First-principles data

compound  space group  theory  remark  bulk modulus B0 [GPa]  expt.
K3TlCl4  Pm-3m  PBE  -  17  -
rhombohedral MgGeN2  R3m  PBEsol  -  138  -
trigonal Ir2RhAl3  P-3m1  PBE  -  218  -
tetragonal LaGe2NbO8  I-4m2  SevenNet-0 (machine-learned potential)  -  158  -
monoclinic NaLi2Bi3S6  C2/m  PBE  -  41  -
Cu  Fm-3m  EAM (force field)  -  140  bulk modulus 138 GPa (fcc)
monoclinic Mn3VAl2B4  Cm  MACE-MPA-0 (machine-learned potential)  -  224  -
monoclinic Al2In2GaAs2Sb3  Pm  PET-MAD-S 1.6 (machine-learned potential)  -  52  -
orthorhombic PdSeS  Pca2_1  PET-MAD-S 1.6 (machine-learned potential)  doubtful: it relaxed to a cell whose proportions differ from the given one's by over 8%  31  -
cubic In3GaSb4  P-43m  PET-OMAD-S (machine-learned potential)  -  42  -
Sc3InGa2Al2O12  R3  MACE-MPA-0+D3(BJ) (machine-learned potential)  -  176  -
cubic AlIn3P4  P-43m  PBE  -  66  -
orthorhombic PdNiGeSi  Pmn2_1  PET-OMat-S (machine-learned potential)  -  135  -
monoclinic RuNiGeSi  P2_1  SevenNet-l3i5 (machine-learned potential)  -  174  -
orthorhombic MgSiO3  Imm2  SevenNet-l3i5 (machine-learned potential)  -  156  MgSiO3 (perovskite): bulk modulus 264 GPa (single crystal, adiabatic, aggregate average, Brillouin spectroscopy)
monoclinic Na3Pb2  C2/m  PET-OMat-S (machine-learned potential)  -  17  -